β-gallia, Be_{Ga}–V_{O} complex, charge 0, spin 1/2, on the Ga site with 4 O at a mean 1.84 Å and the O site with 3 Ga at a mean 1.91 Å, about Cs symmetry, nucleus: Ga with 4 O at 1.83 to 1.86 Å, 3.31 Å from the atom with the most spin, mean of 2 alike / r2SCAN on HSE06 geometries (remark: this charge is never the stable one) / ⁶⁹Ga nuclear quadrupole coupling eQV_zz/h 15.7 MHz / Voronoi spin population of the atom 0.007 electrons
gallium(III) nitride (GaN), Mn_{Ga}–V_{Ga} complex, charge -2, spin 3/2, about Cs symmetry, nucleus: Ga with 4 N at 1.85 to 1.98 Å, 3.17 Å from the atom with the most spin, mean of 2 alike / PBEsol on HSE06 geometries (remark: may be spin-contaminated) / ⁶⁹Ga nuclear quadrupole coupling eQV_zz/h -30.4 MHz / Voronoi spin population of the atom 0.012 electrons